At the LDA level, Fe-substituted polar orthorhombic ZrO2 with Fe on 6.25% of cation sites and 1.56% of the O sites vacant to compensate it (stress-free, one quasi-random Zr30Fe2O63 cell) shows a tr(ε^S)/3 (static, relative) of 26.6, a static relative permittivity ε_r along the long axis a at constant strain of 22.2, a low-frequency dielectric constant along [010], clamped cell of 27.7 and a static dielectric tensor component ε_33 at fixed strain, with 3 along the polar axis c of 30.0.